First-principles data

According to rev-vdW-DF2, gallium selenide (GaSe) in P6₃/mmc, no. 194 (+3% biaxial strain in the (11-20) plane, other dimensions held) has a calculated Eg of 0.00 eV. Measurements on unstrained GaSe (phase not stated) find a band gap of 2.1 eV (indirect).
At the GGA-PBE level, cubic rubidium hexabromostannate shows a mass density of 3.839 g cm⁻³, an average nearest-neighbour interatomic distance of 2.928 angstrom, a lattice parameter along the a axis of 11.00 angstrom and a mean first-shell distance at the Br site of 2.653 angstrom. As measured, it has a = 10.6 Å (J1_1 (K2PtCl6 type), diffraction).
According to RPBE, Bi2Ru2O7 in Fd-3m (+1% biaxial strain in the (001) plane) has a calculated Eg of 0.00 eV.
According to GGA-PBE, Ti₂InS₃ in P3̄m1, no. 164 has an E_form of -1.11 eV atom⁻¹.